Computed values

tetragonal CsNa2CoF5 (space group P4/mbm) by PBE+U -> total magnetic moment per atom 0.3 μ_B/atom
hexagonal TiNi2Sb (space group P6_3/mmc) by SevenNet-0 (machine-learned potential) -> single-crystal elastic constant C44 18.07 GPa, Poisson's ratio from the Hill-averaged bulk and shear moduli 0.444, polycrystalline longitudinal sound velocity 4.573 km s⁻¹, polycrystalline transverse sound velocity 1.451 km s⁻¹, Debye temperature from elastic constants 199.7 K